Simulation summary

| compound | symmetry | system | method | remark | result |
|---|---|---|---|---|---|
| CoCl2 | P-3m1 | sheet, 1 layer | rev-vdW-DF2 | - | ionization potential 6.4 eV |
| tantalum chromium telluride (Ta<sub>3</sub>CrTe<sub>8</sub>) | - | freestanding sheet | LDA | not the ground state | formation energy -0.2 eV per atom |
| orthorhombic tantalum tungsten nitride (TaWN<sub>2</sub>) | #25 | O-for-N substitution (ON) (next to 6 Ta), 1 of 12 replaced | PBE | - | density of states within about 0.4 eV of the Fermi level 0.438 states/eV per atom |
| cubic intermetallic MgCu<sub>2</sub> | #227 | Pt-for-Cu substitution (PtCu), 1 of 16 replaced | RPBE | doubtful: it includes the strain energy of another functional's geometry | substitution energy -1.1 eV |
| CdI2 | R3m | sheet, 3 layers | r2SCAN+rVV10 | - | hole mass (harmonic mean over directions) 0.601 m_e |
| Si6GeC5 | P31m | neutral Ge-on-C antisite (site 1 of 2), 36-atom cell | HSE06@PBE | - | computed widest gap near the Fermi level 1.396 eV; computed gap between filled and empty levels 1.396 eV |
| orthorhombic strontium calcium copper oxide (SrCaCu<sub>3</sub>O<sub>5</sub>) | #44 | - | MACE-MPA-0 (machine-learned potential) | - | volume 12 Å³ per atom |
| monoclinic Sn<sub>2</sub>GeC<sub>3</sub>Si<sub>4</sub> | #8 | - | MS2 | doubtful: it includes the strain energy of another functional's geometry | energy of mixing from SnGe2Si2 and SnC2Si2 in the Cm structure -93.16 meV/atom |